Computed values

rhombohedral TlIBr₂ (space group R3̄m) by r2SCAN+rVV10 shifted to the HSE06 gap → calculated E_onset − Eg 0.37 eV, threshold energy for direct absorption of 10 per micrometer 2.74 eV, absorption coefficient at 589 nm from direct transitions 0.00 per μm, η_max of an ideal 0.5 μm thick solar cell (direct transitions only) 8.2 %
rhombohedral B₄C by r2SCAN shifted to the HSE06 gap → calculated E_onset − Eg 0.21 eV, threshold energy for direct absorption of 10 per micrometer 3.46 eV, absorption coefficient at 589 nm from direct transitions 0.00 per μm, η_max of an ideal 0.5 μm thick solar cell (direct transitions only) 8.0 %
BaPu2Se4 (space group Cmcm) by r2SCAN+rVV10 shifted to the HSE06 gap → calculated E_onset − Eg 0.34 eV, threshold energy for direct absorption of 10 per micrometer 2.22 eV, absorption coefficient at 589 nm from direct transitions 6.5 per μm, η_max of an ideal 0.5 μm thick solar cell (direct transitions only) 21.1 %
triclinic C₁₅H₁₇N₅O (space group P1̄) by r2SCAN+rVV10 shifted to the HSE06 gap → calculated E_onset − Eg 0.05 eV, threshold energy for direct absorption of 10 per micrometer 3.01 eV, absorption coefficient at 589 nm from direct transitions 0.00 per μm, η_max of an ideal 0.5 μm thick solar cell (direct transitions only) 3.5 %
monoclinic HfSeS (space group P2₁/m) by r2SCAN+rVV10 shifted to the HSE06 gap → calculated E_onset − Eg 0.90 eV, threshold energy for direct absorption of 10 per micrometer 2.46 eV, absorption coefficient at 589 nm from direct transitions 0.31 per μm, η_max of an ideal 0.5 μm thick solar cell (direct transitions only) 11.4 %
orthorhombic Na₈Bi₂Se (space group Immm) by r2SCAN+rVV10 shifted to the HSE06 gap → calculated E_onset − Eg 0.34 eV, threshold energy for direct absorption of 10 per micrometer 1.96 eV, absorption coefficient at 589 nm from direct transitions 13 per μm, η_max of an ideal 0.5 μm thick solar cell (direct transitions only) 4.3 %
SrNiRuO6 (space group C2) by r2SCAN+U shifted to the HSE06 gap → calculated E_onset − Eg 0.04 eV, threshold energy for direct absorption of 10 per micrometer 1.50 eV, absorption coefficient at 589 nm from direct transitions 4.3 per μm, η_max of an ideal 0.5 μm thick solar cell (direct transitions only) 29.6 %
monoclinic Cs₆Au₂H₃Cl (space group C2/m) by r2SCAN+rVV10 shifted to the HSE06 gap → calculated E_onset − Eg 0.48 eV, threshold energy for direct absorption of 10 per micrometer 2.22 eV, absorption coefficient at 589 nm from direct transitions 0.31 per μm, η_max of an ideal 0.5 μm thick solar cell (direct transitions only) 15.5 %